DFT results

O vacancy in the vicinity of the a-In$_{2}$O$_{3}$/a-HfO$_{2}$ interface, distance to interface 2 = 0.7 Å, in a-HfO$_{2}$, nearest neighbors 2 × Hf, 2 × In / HSE06 (remark: one site in one model; one charge is only metastable; a nearby site is lower; a lower state of another sort isn't counted; not converged with the cell's size; a lower structure may be missing; this method missed its lab check) / (+2/0) charge transition level above the a-In$_{2}$O$_{3}$ VBM 3.37 eV / E$_{C}$ − E$_{t}$ (+2/0, a-In$_{2}$O$_{3}$) -1.34 eV / (+2/0) charge transition level above the a-HfO$_{2}$ VBM 3.38 eV / E$_{C}$ − E$_{t}$ (+2/0, a-HfO$_{2}$) 2.18 eV